1. Cd2Ge2PAs3 (C2, no. 5): M06 calculated smallest direct gap 1.169 eV
2. pyrochlore Lu2V2O7, at p = 6 GPa: r2SCAN atomic volume 10.8 Å³/atom
3. Pu4SeS3 (Pm-3m, no. 221), +2.4% biaxial strain in (001), no Poisson relaxation: SCAN+rVV10 density of states within about 0.2 eV of the Fermi energy 3.416 states/eV per atom, spin polarization near the Fermi level 94.46 %, largest single-site spin moment (m_max) 5.571 Bohr magnetons
4. Pb2HgSSe2 (Cmc21): HSE06 ρ 7.663 g/cc, mean nearest-neighbour distance 2.675 angstrom, a 17.19 angstrom, lattice parameter b 6.361 angstrom, c 6.381 angstrom, average nearest-neighbor distance at the 4-coordinate Pb site 2.978 angstrom
5. BaCu2P2 (P4/nmm, no. 129), +3% (001) biaxial strain: MACE-MPA-0 (machine-learned potential) E(ε) − E(0) 12.26 meV per atom, average in-plane stress (tensile positive) 3.433 GPa
6. NbW4Mo5 (P4/mmm, no. 123): r2SCAN bulk modulus B_0 282 GPa
7. Sc2Fe2CoAl (C2/m, no. 12), +1% (100) biaxial strain: PBEsol maximum distance from Co to its first-shell neighbors 2.475 angstrom, out-of-plane strain ε_⊥ for the (100) orientation -1.099 %
8. GaAl2B2P4N (Imm2, no. 44): HSE06 calculated bandgap 1.15 eV
9. Cu2CdSiS2Se2 (C2), +2.25% shear strain between [100] and [010]: PBEsol reciprocal of the direction-averaged inverse hole effective mass 0.311 m0, E(ε) − E(0) 1.263 meV per atom, shear stress τ 0.890 GPa
10. KTlO (C2/m, no. 12), -1.2% [010] uniaxial strain: mBJ calculated bandgap 2.13 eV
11. Hf3Zr3GeSi2 (P-62m), +1.5% biaxial strain in the (11-20) plane, other dimensions held: PET-OMat-S (machine-learned potential) E(ε) − E(0) 7.426 meV per atom, average in-plane stress (tensile positive) 3.953 GPa
12. CaBi2NbO6 (R3): r2SCAN ΔH_f -2.16 eV atom⁻¹